Task: estimate the DFT (PBEsol) result for Sn2AuNi9 in P-3m1.
Answer: mean atomic volume 12.3 Å3/atom

Q: What does PET-OMat-S (machine-learned potential) give for Ba4NiAgO8 in Cmmm (-1% uniaxial strain along [100])?
A: The mean atomic volume is 16.1 Å3/atom.

Task: estimate the r2SCAN meta-GGA result for Ga4CuNi5 in P4/mmm (-1.6% biaxial strain parallel to (001)).
Answer: mean atomic volume 11.7 Å3/atom

Q: What does rev-vdW-DF2 give for FeC4O4 in Ibam (uniaxial strain ε = -2% along [100])?
A: The mean atomic volume is 13.8 Å3/atom.

Q: What does MACE-MPA-0 (machine-learned potential) give for V2NiAl2B2 in Cmmm (-1% biaxial strain in the (001) plane)?
A: The mean atomic volume is 10.7 Å3/atom.

Q: What does SevenNet-l3i5+D3(BJ) (machine-learned potential) give for NbCa2N3 in C2/c (-1% biaxial strain parallel to (010))?
A: The mean atomic volume is 15.3 Å3/atom.

Q: What does SevenNet-l3i5 (machine-learned potential) give for Mg2AgF5 in Cmcm (-2% biaxial strain in the (001) plane)?
A: The mean atomic volume is 12.8 Å3/atom.

Q: What does PET-OMat-S (machine-learned potential) give for AlW2Nb in I4_1/amd?
A: The mean atomic volume is 16.4 Å3/atom.

Q: What does PET-OMat-S (machine-learned potential) give for Ni7Fe2 in P-62m (-2.4% biaxial strain parallel to (10-10))?
A: The mean atomic volume is 10.7 Å3/atom.

Task: estimate the PET-OMat-S (machine-learned potential) result for TiCoScSi2 in C2/m (+2% biaxial strain parallel to (100)).
Answer: mean atomic volume 15.4 Å3/atom

Task: estimate the DFT (PBEsol) result for Rh3Mn2Ge in P-3m1 (at a pressure of 3 GPa).
Answer: mean atomic volume 13.3 Å3/atom

Task: estimate the r2SCAN meta-GGA result for Hg2Au2Ba3Sb4 in P-3m1.
Answer: mean atomic volume 31.9 Å3/atom

Task: estimate the DFT (PBEsol) result for AuCu2Ag5 in Pm.
Answer: mean atomic volume 15.6 Å3/atom

Task: estimate the SevenNet-0 (machine-learned potential) result for Pd3GeSe5 in R3.
Answer: mean atomic volume 20.3 Å3/atom

Task: estimate the HSE06 hybrid DFT result for CdTl2MgF6 in P4/mmm (at a pressure of 3 GPa).
Answer: mean atomic volume 15.2 Å3/atom

Q: What does MACE-MPA-0 (machine-learned potential) give for CrAgTe2 in Cm (remark: not the ground state)?
A: The mean atomic volume is 26.8 Å3/atom.